DFT results

Task: estimate the LDA result for Zr-doped o-HfO2 (Pca2₁) at 50% of the cation sites, with the dopants layered in successive adjacent cation planes perpendicular to b (polarization flipped uniformly in a stress-free Hf16Zr16O64 cell, Pbcm route with oxygen moving to the other side of the cation planes) (remark: not checked against measurements).
Answer: switching barrier 149.3 meV per formula unit, energy of the reversed state relative to the start, with the dopants left in place 0.0 meV per formula unit and spontaneous polarization (half the charge switched along c) 66.9 μC/cm²

Q: What does HSE06 (partly with r2SCAN force constants) + T-matrix and Boltzmann transport give for Ge on As's site in cubic BAs (space group F-43m) (charge -1, no free-carrier scattering, 1e20 defects/cm³) (remark: the same calculation in r2SCAN missed its lab check on dopants that give free carriers; the change in the bonds probably reaches beyond the atoms calculated)?
A: The mean phonon-defect scattering rate from the force-constant change alone (1.5 THz) is 0.0036 ns⁻¹, the mean phonon-defect scattering rate from the force-constant change alone (2 THz) is 0.011 ns⁻¹, the mean phonon-defect scattering rate from the force-constant change alone (3 THz) is 0.082 ns⁻¹, the mean phonon-defect scattering rate from the force-constant change alone (4 THz) is 0.91 ns⁻¹, the mean phonon-defect scattering rate from the force-constant change alone (6 THz) is 6.0 ns⁻¹ and the mean phonon-defect scattering rate from the force-constant change alone (8 THz) is 4.6 ns⁻¹.

Q: What does ωB97M-V//ωB97X-D3(BJ) give for gaseous Ir(CO) (name: carbonyliridium) (remark: not checked against measurements; unsure, as CCSD(T) disagrees; includes a large, rough spin-orbit shift)?
A: The vertical electron affinity is 0.79 eV, the adiabatic electron affinity is 0.89 eV and the anion vertical detachment energy is 1.00 eV.

Q: What does rev-vdW-DF2 give for the band of the Si-Si stretch of SiH2 bonded to C and Si (mixed with the motion of the slab's own bonds; one mode per cell) at the reacting site after the step SiH3CH3(g) → SiH2CH3* + H* (at the two atoms of one dimer (bare Si and bare Si)) on bare silicon (001) surface with a 2×1 reconstruction (A_cell = 2.4 nm²) (remark: not checked against measurements; the product may have lower forms)?
A: The infrared intensity (per cell, field normal to the surface) is 0.7 km/mol.

Task: estimate the HSE result for an osmium substitutional (Os_C) in cubic diamond (carbon) (lowest formation energy configuration for each q).
Answer: transition level above valence band (0/-1) 5.09 eV, pressure coefficient of the transition level's height above the valence band (0/-1) 4 meV/GPa and pressure coefficient of the transition level's depth below the conduction band (0/-1) 1 meV/GPa

Q: What does ωB97X-D3(BJ) give for vapor-phase NH3 addition to MoO2Cl2 producing Mo(NH2O)(OH)Cl2 (remark: spin-contaminated)?
A: The transition-state entropy at 298 K and 1 bar (relative to the separated reactants, singlet path, step 1 of 2) is -137.3 J/(mol K) and the zero-point contribution to the transition-state enthalpy (relative to the separated reactants, singlet path, step 1 of 2) is 9.1 kJ/mol.

Q: What does r²SCAN give for an O atom (bonded to 2 Ga and 1 Zn; 2.89 Å from the defect) at an O vacancy holding one H (charge +1; as H on metal; the missing O was bonded to 1 In, 2 Ga and 1 Zn; nearest metals Ga at 1.9 Å, Ga at 2.2 Å, In at 2.3 Å, Zn at 2.5 Å and Ga at 3.0 Å) in low-density a-InGaZnO4 (ρ = 4.75 g/cm³) (remark: not checked against measurements; a learned potential made the glass; without the cell's charged background, about 0.2 eV higher per unit of positive charge; with the core hole its sign may differ)?
A: The initial-state O 1s binding-energy shift (relative to its element's mean in the defect-free film) is 0.33 eV and the initial-state O 1s binding-energy shift (relative to the same atom without the defect) is 0.02 eV.

Task: estimate the transition-state theory on rev-vdW-DF2//r2SCAN+rVV10 result for MoCl5 adsorbed on a full inhibitor layer of ethanol (bound by EtOH → C2H5O* + ½ H2; 4.7 per nm²), less one molecule per cell, on bare Cu(111) (1.48 nm² cell) (remark: not checked against measurements; the inhibitors move aside, over an unknown barrier; with estimated vibrations).
Answer: Arrhenius activation energy of molecular desorption (400 °C) 2.58 eV, log10 of the rate constant of molecular desorption in s⁻¹ (250 °C) -7.2, log10 of the rate constant of molecular desorption in s⁻¹ (400 °C) -1.7 and log10 of the rate constant of molecular desorption in s⁻¹ (550 °C) 1.9